According to WC, LaFeO3 (space group No. 167) (spins 90° spiral) has a density of states within about 0.4 eV of the Fermi level of 0.560 states/eV per atom and an energy relative to the parallel start of 91.58 meV per Fe atom.
At the r²SCAN level, TiGa2 (space group No. 65) (+1.2% uniaxial strain along [010]) shows a volume of 16 Å³/atom.